monoclinic Zn2SiGeP4 (Pc), (2+2) SL | HSE06 (remark: doubtful: it includes the strain energy of another functional's geometry) | E_f -0.20 eV/atom
tetragonal Pt2CuIn (I4/mmm) | SevenNet-l3i5 (machine-learned potential) | E_f -0.40 eV/atom
Ba2CuAgSb2 (P-6m2), 1 + 1 superlattice | WC | E_f -0.74 eV/atom
monoclinic CsGdSeS (P2/c), (2+2) SL | MACE-MPA-0+D3(BJ) (machine-learned potential) | E_f -1.89 eV/atom